First-principles data

According to DFT-r2SCAN, the (-112) face of Ti₅Cr₂C₇ in P-1, triclinic has an E_surf of 1.52 J m-2. At the DFT-r2SCAN level, SrCaMoO₅ in P2₁, monoclinic shows a magnetization M of 0.00 μB/atom. At the DFT-r2SCAN level, Na3Os5Pb2 in P-3m1 shows a crystallographic density D_x of 11.03 g/cm3, a formation energy with respect to competing phases of 89 meV/atom, a cohesive energy of 4.99 eV per atom and a DOS at the Fermi level of 0.52 per eV per atom. According to DFT-r2SCAN, Cu₃MoO₃ in C2/m, monoclinic has a V/N of 12.8 Å³/atom. At the DFT-r2SCAN level, the (331) face of Heusler Co₂FeSi shows an electron work function of 4.37 eV. According to DFT-r2SCAN, NbV₆W₂ in P-3m1, trigonal has a shear modulus of elasticity of 75 GPa and a Young modulus of 198 GPa. At the DFT-HSE06 level, β-B2O3 in Cmc21 shows a calculated E_g of 10.73 eV. In experiments on B2O3 (amorphous), the optical gap is 7.2 eV. At the DFT-r2SCAN level, Sr₂Th₄H₁₃ in P4mm, tetragonal shows an enthalpy of formation of -0.54 eV per atom. At the DFT-HSE06 level, ordered In₀.₃₇₅Al₀.₆₂₅As in Pm, monoclinic shows a calculated E_g^dir of 1.79 eV, a crystallographic density D_x of 4.51 g/cm3 and a formation energy with respect to competing phases of 14 meV/atom. At the DFT-r2SCAN level, the (101) surface of LaThCo4B4 in F222 (no spin) shows an electron work function of 3.46 eV. According to DFT-r2SCAN, WReC₂ in P-6m2, hexagonal has an enthalpy of formation of 0.00 eV per atom. According to r2SCAN+U, the (0001) surface of FeIn2AlO6 in P-6m2 (remark: may be polar) has an E_surf of 1.61 J m-2. At the DFT-r2SCAN level, CeLu2MgN4 in Cmmm shows a bulk modulus B of 163 GPa. At the DFT-r2SCAN level, KGaTe₂ in I4/mcm, tetragonal shows a bulk modulus B of 21 GPa. At the DFT-r2SCAN level, Gd₂NbO₅ in Cm, monoclinic shows a largest atom-resolved magnetic moment of 6.87 Bohr magnetons, a magnetization of 0.00 T and an E(lowest non-FM order) − E(FM) of -4 meV per magnetic atom. According to r2SCAN+rVV10, Ir2WTe6 in Cm has a V/N of 25.3 Å³/atom. According to r2SCAN+rVV10, SnSb₂O₇ in C2/c, monoclinic has a crystallographic density D_x of 6.79 g/cm3, a formation energy with respect to competing phases of 2 meV/atom and a cohesive energy of 4.53 eV per atom. According to DFT-r2SCAN, SrZnAl2S5 in Pna21 has a V/N of 23.0 Å³/atom. According to r2SCAN+rVV10, CdBr₂ in Pnnm, orthorhombic has a V/N of 28.6 Å³/atom. At the DFT-r2SCAN level, K₂Ba₃Nb₂Re₂O₁₃ in C2/m, monoclinic shows a V/N of 15.6 Å³/atom. At the r2SCAN+U level, spinel Cu₂GeO₄ shows an E(lowest non-altermagnetic order) − E(lowest altermagnetic order) of -13.3 meV per magnetic atom. According to DFT-r2SCAN, CrNiSi₂ in Pnnm, orthorhombic has a magnetization M of 0.00 μB/atom. At the DFT-r2SCAN level, SrMn₂Ge in Cmcm, orthorhombic shows an enthalpy of formation of -0.35 eV per atom. At the r2SCAN+rVV10 level, Sc3InSe4 in Pmm2 shows a crystallographic density D_x of 5.04 g/cm3, a formation energy with respect to competing phases of 39 meV/atom, a cohesive energy of 4.96 eV per atom and a DOS at the Fermi level of 0.33 per eV per atom. According to DFT-r2SCAN, Fe₆Ir₇Ga in R-3, rhombohedral has an enthalpy of formation of -0.24 eV per atom. According to DFT-r2SCAN, Cu₃HfO₅ in P-1, triclinic has a calculated E_g of 0.32 eV. According to DFT-r2SCAN, NiAl₆ in I4/mmm, tetragonal (nonmagnetic calculation) has a crystallographic density D_x of 3.38 g/cm3, a cohesive energy of 3.94 eV per atom and a DOS at the Fermi level of 0.30 per eV per atom. At the DFT-HSE06 level, Cs3Rb2Au5 in R-3m shows a calculated E_g^dir of 2.55 eV and a calculated band gap with SOC of 2.48 eV. At the DFT-r2SCAN level, Ni₂O₃ in R-3c, rhombohedral shows a bulk modulus B of 235 GPa. According to DFT-r2SCAN, Sc₅Co₈Sn₃ in Pm-3m, cubic has a largest atom-resolved magnetic moment of 1.28 Bohr magnetons, a magnetization of 0.00 T, a spin polarization ratio at the Fermi energy (absolute value) of 0.00 % and an E(lowest non-FM order) − E(FM) of -47 meV per magnetic atom. At the r2SCAN with independent particles and HSE06's gap, where absorption reaches 1 per μm level, Cs4Sb2IBrCl10 in Cmmm (gap: HSE06, wavelength: 1550, thickness: 500) (remark: by direct transitions alone, 0.31 eV above the indirect gap) shows a threshold energy hν for an absorption coefficient of 1 per micron of 0.77 eV. At the r2SCAN+U level, NiPd₂F₆ in Pnnm, orthorhombic shows a calculated E_g of 1.68 eV.